{"formula": "formation of RuH₂(SiH₂Cl)Cl(PF₃)₃ from RuH₂(PF₃)₃ and SiH₂Cl₂ by gas-phase oxidative addition", "xc": "ωB97X-D3(BJ)", "remark": "an atom bridges the metal and another atom in the product", "partial charge on the product's ruthenium atom (Hirshfeld scheme) [e]": 0.05}
{"formula": "gas-phase reaction Ru(cymene) + C6H5OH → RuH(OC6H5)(cymene)", "case": "second reactant: a molecular model of a phenolic hydroxyl; surface modeled: an oxidised carbon mask, or a resist; cymene: p-cymene", "xc": "ωB97X-D3(BJ)", "remark": "the new group bends back onto the metal, which a surface may not allow", "partial charge on the product's ruthenium atom (Hirshfeld scheme) [e]": 0.33}